Simulation summary

MgBeAl2O4F2 (Pnma) was studied in DFT-r2SCAN, where its density equals 3.52 g/cc and its atomisation energy per atom equals 5.93 eV atom⁻¹.
The (301) surface of Hg2TeI2 (I-42d) was studied in r2SCAN+rVV10, where its specific surface energy equals 0.11 J m⁻².
Within r2SCAN+rVV10, Ru3S5F2 (P21/c) (remark: the magnetic order is undecided) is found to have a highest magnetic moment on any atom of 0.72 Bohr magnetons, a volume magnetization μ0M of 0.08 T, a magnitude of the spin polarisation P at the Fermi energy of 82 % and an energy advantage of parallel spin alignment over the best alternative arrangement of 1 meV per magnetic atom.
TlFeTe2 (C2/c) was studied in r2SCAN+rVV10, where its bulk elastic modulus equals 23 GPa.